{"formula": "monoclinic ZrTi2NiSi4", "sg": "Pm", "xc": "LAK", "remark": "doubtful: it includes the strain energy of another functional's geometry", "ΔE_f [eV atom⁻¹]": -0.50}
{"formula": "orthorhombic PbHgO2", "sg": "Pmma", "xc": "PBE+D3", "remark": "doubtful: it includes the strain energy of another functional's geometry", "ΔE_f [eV atom⁻¹]": -0.67}
{"formula": "tetragonal AgIn3", "sg": "I4/mmm", "xc": "PBEsol", "ΔE_f [eV atom⁻¹]": 0.05}
{"formula": "monoclinic BaHfH6", "sg": "C2/m", "xc": "RPBE", "ΔE_f [eV atom⁻¹]": -0.26}
{"formula": "monoclinic PdPt3SiGe3", "sg": "Pm", "xc": "PBEsol", "ΔE_f [eV atom⁻¹]": -0.55}
{"formula": "PdNiGe", "sg": "P63/mmc", "xc": "PBEsol", "ΔE_f [eV atom⁻¹]": -0.27}
{"formula": "monoclinic SnMoS4", "sg": "P2/m", "xc": "r2SCAN+rVV10", "ΔE_f [eV atom⁻¹]": -0.57}
{"formula": "Ti12In2GaSn", "sg": "P-6m2", "xc": "LDA", "remark": "doubtful: it includes the strain energy of another functional's geometry", "ΔE_f [eV atom⁻¹]": -0.26}
{"formula": "rhombohedral PbPtBr6", "sg": "R-3m", "xc": "PBE", "ΔE_f [eV atom⁻¹]": -0.62}
{"formula": "orthorhombic CoPdNi2", "sg": "Pmm2", "xc": "TPSS", "remark": "doubtful: it includes the strain energy of another functional's geometry", "ΔE_f [eV atom⁻¹]": 0.09}
{"formula": "monoclinic Hf3IrSi4", "sg": "Pm", "xc": "LDA", "ΔE_f [eV atom⁻¹]": -0.71}
{"formula": "orthorhombic W2MoSe9", "sg": "Cmmm", "xc": "PBE", "ΔE_f [eV atom⁻¹]": 0.14}
{"formula": "tetragonal CsKWF6", "sg": "P42/mmc", "xc": "WC", "ΔE_f [eV atom⁻¹]": -2.67}
{"formula": "rhombohedral Li7HfO6", "sg": "R3", "xc": "WC", "remark": "doubtful: it includes the strain energy of another functional's geometry", "ΔE_f [eV atom⁻¹]": -2.15}
{"formula": "hexagonal MgV6Ge6", "sg": "P6/mmm", "xc": "PBE", "ΔE_f [eV atom⁻¹]": -0.25}
{"formula": "rhombohedral Cr6AuGe4", "sg": "R-3m", "xc": "PBE", "ΔE_f [eV atom⁻¹]": 0.14}